Calculated properties

| Compound | Symmetry | System | Theory | Remark | Result |
|---|---|---|---|---|---|
| pre-reaction complex of the gas-phase reaction HF + Si(NH2)4 → NH3 + SiF(NH2)3 | - | singlet; second reactant: a molecular model of an amino group; surface modeled: silicon nitride | PW6B95-D3(BJ)//ωB97X-D3(BJ) | not checked against measurements | enthalpy at 298 K relative to the separated reactants -48.0 kJ/mol |
| polar orthorhombic (Pca21) Hf0.75Zr0.25O2 with Sr on 3.12% of the cation sites and compensating vacancies on 1.56% of the O sites | - | stress-free, one quasi-random Hf23Zr8SrO63 cell, single domain, axis 1 the long one and 3 along the polarization as counted from fluorite | DFT (LDA) | not checked against measurements | piezoelectric constant e33 -1.56 C/m²; piezoelectric constant e31 -1.10 C/m²; piezoelectric constant e32 -1.54 C/m²; piezoelectric constant e15 -0.15 C/m²; piezoelectric constant e24 0.65 C/m² |
| Ga-substituted Al0.67Sc0.33N in the rocksalt structure (Ga cation-site fraction 25%) | - | stress-free, one quasi-random Al20Sc16Ga12N48 cell | r2SCAN+rVV10 | this method missed its lab check | energy relative to the wurtzite phase 208.7 meV per formula unit |
| Cu3Al | Pmmn | 0.2 at.% excess Al, with the a axis shorter than b | PBEsol + transition-state theory with r2SCAN vibrations | the same calculation in r2SCAN missed its lab check on diffusion in compounds; leaves out a mechanism that could be faster; a lower path may exist | Arrhenius activation energy at 300 °C of the net-transport (not tracer) diffusivity of whole formula units (along b) 1.70 eV; log10 of the net-transport (not tracer) diffusivity of whole formula units in cm²/s at 100 °C (along b) -26.7; log10 of the net-transport (not tracer) diffusivity of whole formula units in cm²/s at 300 °C (along b) -18.6; log10 of the net-transport (not tracer) diffusivity of whole formula units in cm²/s at 400 °C (along b) -16.4 |